compound	space group	theory	K0 [GPa]
Ti2SiGeO8	#71	rigid-ion Morse (force field)	258